Calculated properties

formula	symmetry	system	method	remark	result
Y3ScGa2Se6	Cm	+1.6% biaxial strain in the (100) plane, other dimensions held	r²SCAN	-	density of states within about 0.4 eV of the Fermi level 0.469 states/eV per atom; energy relative to the unstrained cell 4.714 meV/atom; mean in-plane stress, positive in tension 1.899 GPa
AgCuHgGeTe4	C2	C2 order	HSE	-	density of states within about 0.4 eV of the Fermi level 0.236 states/eV per atom
Sn2Re2Se5Te3	P3m1	at 4 GPa	r²SCAN	doubtful: the average over energy may be far from the value at the Fermi level itself, and can even change the other way	density of states within about 0.4 eV of the Fermi level 0.534 states/eV per atom
Li3MgIr4Zn4	Cm	-	OFR2	-	density of states within about 0.4 eV of the Fermi level 0.601 states/eV per atom
Li5MnPt6	Immm	-	r²SCAN	not the ground state	density of states within about 0.4 eV of the Fermi level 0.386 states/eV per atom; spin polarisation near the Fermi level 7.17 %; shear modulus (Hill average) 48.27 GPa; Young's modulus (Hill average) 126.6 GPa; largest spin moment on one atom 4.072 μB; Poisson's ratio (Hill average) 0.311
Pd2ScTe3	P-3m1	-	rVV10	-	density of states within about 0.4 eV of the Fermi level 0.508 states/eV per atom
NiPtAg4Cu10	Pm	-3% uniaxial strain along [001]	r²SCAN+SOC	-	density of states within about 0.4 eV of the Fermi level 0.376 states/eV per atom
In5GaN3Sb3	Pmm2	-	r²SCAN	-	density of states within about 0.4 eV of the Fermi level 0.285 states/eV per atom